DFT results

| Compound | Space group | Theory | Result |
|---|---|---|---|
| CoPt | Cm | r²SCAN | bulk resistivity times mean free path along the axis where the product is largest 13.7 ×10⁻¹⁶ Ω m²; degree of transport spin polarisation 53 % |
| Al₂ZrY | Pmmm | r²SCAN | net spin moment 0.00 μ_B/atom |
| Zn₄AuPt₃Sr₂ | P4̄m2 | r²SCAN | platinum 5d occupation number per atom 9.5; EF-referenced center of mass of the occupied Pt 5d partial DOS -3.04 eV; gold 5d occupation number per atom 9.8; EF-referenced center of mass of the occupied Au 5d partial DOS -4.93 eV; zinc 3d occupation number per atom 10; EF-referenced center of mass of the occupied Zn 3d partial DOS -7.36 eV |
| PuCeO₅ | C2/c | r²SCAN+U | Pu–O nearest-neighbor distance 1.85 angstrom; Ce–O nearest-neighbor distance 2.14 angstrom |
| BeTlCsBr₄ | P2₁/m | r²SCAN+rVV10 | volume per atom 31.9 A^3/atom |
| ordered CaTe₀.₈S₀.₂ | Immm | r²SCAN+rVV10 | pressure derivative of the band gap -65.5 meV/GPa; calculated ∂Eg/∂(ln V) 2.92 eV; calculated aV (lowest direct gap) 2.16 eV; bulk modulus 44.5 GPa |
| AgAl5Te8 | F-43m | r²SCAN+rVV10 | G 19.4 GPa; Young's modulus 52.3 GPa; transverse contraction ratio 0.34; mass density 5.37 g/cc; bulk modulus 56.0 GPa; universal elastic anisotropy index 3.0 |
| Pd9PtSn2 | P4/mmm | r²SCAN | ε2 at 3 eV excluding the intraband (Drude) term 12; ε2 at 5 eV excluding the intraband (Drude) term 5.7 |
| YAgKBr₅ | C2/c | r²SCAN+rVV10 | Ag–Br nearest-neighbor distance 2.67 angstrom; Y–Br nearest-neighbor distance 2.76 angstrom; K–Br nearest-neighbor distance 3.19 angstrom |
| Zn₁₃Co | C2/m | r²SCAN | volume-normalized absorption cross section of a small nanosphere in water (400–700 nm) 7.1 μm²/μm³; volume-normalized absorption cross section of a small nanosphere in water (700–1350 nm) 3.0 μm²/μm³ |
| Pd₈NiCa₃ | R3̄m | r²SCAN | logarithmic volume derivative of the magnetic moment 1.36; bulk modulus 113 GPa |
| OsFr₂F₆ | P3̄m1 | r²SCAN | ab-plane hole mass 32 m_0 |
| Sn₃GaNi₄La₂ | P4̄m2 | r²SCAN | ε2 at 0.5 eV excluding the intraband (Drude) term 67; ε2 at 0.75 eV excluding the intraband (Drude) term 29; ε2 at 1 eV excluding the intraband (Drude) term 23; ε2 at 1.25 eV excluding the intraband (Drude) term 17; ε2 at 1.5 eV excluding the intraband (Drude) term 15; ε2 at 2 eV excluding the intraband (Drude) term 12 |
| InSc₈S₄ | I4/m | r²SCAN | average Bader charge of Sc 1.20 e; average Bader charge of In -2.10 e; average Bader charge of S -1.87 e |
| MgAl2 | P63/mmc | r²SCAN | distance between nearest aluminum atoms 2.64 angstrom; Mg–Al nearest-neighbor distance 3.14 angstrom |
| MnO₅Se | C2/c | r²SCAN+U | Bader volume averaged over Mn sites 6.7 Å³; Bader volume averaged over Se sites 7.9 Å³; Bader volume averaged over O sites 13.7 Å³ |
| PtPd₂Ti | Amm2 | r²SCAN | bare intraband plasma frequency ħω_p 2.49 eV; energy of the lowest-lying plasmon 23.24 eV; absorptance averaged over the solar spectrum in the opaque limit 39 %; daylight transmittance of a 10 nm film 11 %; width of the hyperbolic region 0.00 eV; average interband dielectric loss factor ε″ over the 800–2500 nm band 33 |
| CaSi | Cmcm | r²SCAN | formation energy from the elements -0.59 eV/atom |
| SnNb₅B₂ | I4/mcm | r²SCAN | electronic DOS at the Fermi energy 0.41 per eV per atom |
| OsCaF₆ | R3̄ | r²SCAN | effective mass of holes in the c direction 19 m_0 |
| Ga₂Ca₆Ge | Immm | r²SCAN | distance between nearest gallium atoms 2.50 angstrom; Ca–Ga nearest-neighbor distance 3.06 angstrom; Ca–Ge nearest-neighbor distance 3.17 angstrom |
| AuIrRu₂La₆ | R3 | r²SCAN | electronic DOS at the Fermi energy 0.49 per eV per atom |
| Ru₃Pr₂Ge₅ | Ibam | r²SCAN | formation energy from the elements -0.67 eV/atom |
| CsCuInCl6 | C2 | r²SCAN+rVV10 | net spin moment 0.11 μ_B/atom |
| Ca2Ag4Ga5 | Immm | r²SCAN | lightness (L*) 83; CIELAB a* -1; CIELAB b* (+ yellow, − blue) 2; CIELAB chroma C* 2 |
| InCuBaF₇ | C2/c | HSE | calculated smallest direct band-gap energy Eg,dir 5.42 eV |
| Mg7Al3 | C2/m | r²SCAN | bare intraband plasma frequency ħω_p 7.03 eV; lowest of the three principal unscreened plasma energies 6.51 eV; energy of the lowest-lying plasmon 12.38 eV; plasmonic quality factor −ε1/ε2 at 633 nm 1.7; absorptance averaged over the solar spectrum in the opaque limit 14 %; daylight transmittance of a 10 nm film 15 % |
| Zn₃CuPd₆ | P2₁/m | r²SCAN | Pd 4d projected DOS at the Fermi level (states/eV per Pd atom) 0.15; Cu 3d projected DOS at the Fermi level (states/eV per Cu atom) 0.13; Zn 3d projected DOS at the Fermi level (states/eV per Zn atom) 0.005 |
| SmPdCd | P-62m | r²SCAN | width of the hyperbolic region 0.00 eV; average interband dielectric loss factor ε″ over the 800–2500 nm band 40 |
| BiScSr | I4/mmm | r²SCAN+rVV10 | ε2 at 3 eV excluding the intraband (Drude) term 12; ε2 at 5 eV excluding the intraband (Drude) term 7.4 |
| NiIr5Ga6 | P2/m | r²SCAN | electronic DOS at the Fermi energy 0.29 per eV per atom |
| YFeNi4 | Cmmm | r²SCAN | logarithmic volume derivative of the magnetic moment 0.68; bulk modulus 154 GPa |